We ran rev-vdW-DF2//r2SCAN+rVV10 on bis(ethylcyclopentadienyl)ruthenium adsorbed on a full inhibitor layer of butanethiol (bound by BuSH + OH* → C4H9S* + H2O; 3.0 per nm²) on hydroxylated ZrO2(-111) in the monoclinic phase, with 4.5 bridging OH/nm² (A = 1.33 nm² per cell) (remark: not checked against measurements) and found that its molecular adsorption energy, E(surface + molecule) − E(surface) − E(molecule) is -0.75 eV.
When Sn substituting for one Mo atom at a depth of 1.5 Å in Si-terminated Mo3Si(110) (Sn displaced from the lattice site after relaxation) is calculated with rev-vdW-DF2, the Sn z-coordinate relative to the top atoms of the clean slab (positive towards vacuum) is 0.12 Å, the off-site relaxation distance of tin is 1.65 Å, the shortest Sn–Si distance is 2.50 Å, the shortest Sn–Mo distance is 2.85 Å, the Bader charge on Sn is -0.10 e and the maximum displacement of the host atoms is 0.34 Å.
We ran LC-ωPBE-D3(BJ)/SMD//B3LYP-D4 on H2PO4⁻-assisted hydrolysis of the Si–N bond in Si(OH)3-N(SiH3)2 (a silicon nitride cluster model) in aqueous solution (3 additional explicit water molecules, 1 M etchant, associative mechanism) (remark: this method missed its lab check; the change with temperature is unreliable; ωB97M-V's Si-N barriers are far below those from measured etch rates) and found that its decadic logarithm of the Eyring–Polanyi rate per bond in s⁻¹ at 80 °C with etchant at 1 mol dm⁻³ is -0.9 and its decadic logarithm of the Eyring–Polanyi rate per bond in s⁻¹ at 160 °C with etchant at 1 mol dm⁻³ is -0.3.
When Rh(211): cyclo[C(CHCH)CCHCHCH]* → cyclo[C(CHC)CCHCHCH]* + H* is calculated with harmonic transition-state theory on RPBE//rev-vdW-DF2, the log10 of the forward rate constant in s⁻¹ at 200 °C is 8.5, the log10 of the forward rate constant in s⁻¹ at 300 °C is 9.3, the log10 of the forward rate constant in s⁻¹ at 400 °C is 9.9 and the log10 k_b (s⁻¹ per site, unit coverages) at 300 °C is 7.1.
We ran PBEsol (partly with r2SCAN force constants) + T-matrix and Boltzmann transport on Hf on Mg's site in MgO [Fm-3m] (charge +2, no free-carrier scattering, 1e20 defects/cm³) (remark: the same calculation in r2SCAN missed its lab check on dopants that give free carriers; the defect's scattering is probably a little low) and found that its ⟨τ_ph-def⁻¹⟩ at 2 THz (IFC perturbation only) is 0.082 ns⁻¹, its ⟨τ_ph-def⁻¹⟩ at 3 THz (IFC perturbation only) is 0.58 ns⁻¹, its ⟨τ_ph-def⁻¹⟩ at 4 THz (IFC perturbation only) is 1.9 ns⁻¹, its ⟨τ_ph-def⁻¹⟩ at 6 THz (IFC perturbation only) is 12 ns⁻¹, its ⟨τ_ph-def⁻¹⟩ at 8 THz (IFC perturbation only) is 92 ns⁻¹ and its ⟨τ_ph-def⁻¹⟩ at 12 THz (IFC perturbation only) is 200 ns⁻¹.
When the reaction SiH4(g) → SiH3* + H* (dissociative adsorption; SiH3 goes to the C atom and H to the Si atom) at an atom of a step's edge and the lower terrace's nearest (bare C and bare Si) on otherwise H-terminated 4H-SiC(0001) with bilayer steps (A = 2.62 nm² per surface cell) is calculated with HSE06-D3(BJ)//r2SCAN+rVV10 (remark: r2SCAN+rVV10 missed its lab check on barriers), the transition-state energy relative to the adsorbed state is 0.11 eV, the apparent activation energy (TS relative to the separated reactants) is -0.22 eV, the activation energy of the reverse reaction is 3.46 eV and the E_a,overall (largest energy increase from any state to a later one) is 0.11 eV.
We ran rev-vdW-DF2 on Br on S's site in free-standing monolayer 2H-MoS2 (remark: such values missed their lab check) and found that its trap level E_t − E_v (+/0) is 1.12 eV, its donor ionization energy (+/0) is 0.60 eV, its (+1/0) transition level referenced to vacuum is -5.04 eV, its acceptor ionization energy (0/-) is 1.98 eV, its trap depth E_c − E_t (0/-) is -0.25 eV and its (0/-1) transition level referenced to vacuum is -4.18 eV.
When the O-site N dopant in amorphous InGaZnO (In/Ga/Zn = 1/1/2) (O site, original bond lengths 1.83 Å (Ga) and 1.95, 1.97, 2.05 Å (Zn)) is calculated with DD-PBE0 (remark: a learned potential made the glass; not checked against measurements, and a related check on crystals missed; one site in one model), the trap depth E_c − E_t (+/-) is 1.86 eV and the trap level E_t − E_v (+/-) is 1.71 eV.
When OH/C54-TiSi2(001), clean surface (adsorbed as the whole molecule, 0.64 per square nanometre) is calculated with rev-vdW-DF2 (remark: the thin slab distorts; the surface is metastable, as it has a lower form), the min. d(O–Ti), adsorbate O to surface Ti is 1.82 Å.
When the reaction Si-O + NH3 → Si-NH2 + H-O of one molecule with one Si-O bond in regular-density glassy SiO2 (structure created by bond switching) (activated complex for one scissile bond (1.63 Å, chosen for a low TS), attacked Si center bound to 4 O, leaving-group O to 2 Si at 133° to the scissile bond) is calculated with r2SCAN+rVV10 (remark: the glass is a bond-switching model), the imaginary frequency (rest of the glass fixed) is 221 cm^-1, the Si···O separation of the attacked centre and the leaving atom is 2.38 Å, the distance from the molecule-derived N to the attacked Si site is 1.82 Å, the distance between the N of the molecule and the transferred H is 1.12 Å and the d(O_leaving–H_transferred) is 1.42 Å.
When the initial uptake of MoCl5 after the inhibitor bis(dimethylamino)dimethylsilane (100 Pa; a layer with a one-molecule gap in each cell wherever it stays) on natively oxidized Cu (modeled by Cu2O(100), 5.6 μ-OH/nm²) vs amorphous SiO2 (4.1 OH/nm²) (10 Pa precursor partial pressure) is calculated with transition-state theory on HSE06-D3(BJ)//r2SCAN+rVV10 (no better than guessing on published processes) (remark: r2SCAN+rVV10 missed its lab check on sticking probabilities; first steps on ideal surfaces, not a film's selectivity; one patch of a glass that a learned potential made; the slab has a lower form; this approach missed its lab check on selectivity; uptake on oxidised Cu may be too high), the base-10 logarithm of the oxidized-Cu-to-SiO2 uptake rate ratio at 250 °C is 5.3.
When the gas-phase dissociative electron attachment e⁻ + BEt2Cl → BEt2⁻ + Cl is calculated with B2GP-PLYP-D3(BJ)//ωB97X-D3(BJ) (remark: not checked against measurements), the 0 K thermochemical threshold energy is 5.12 eV.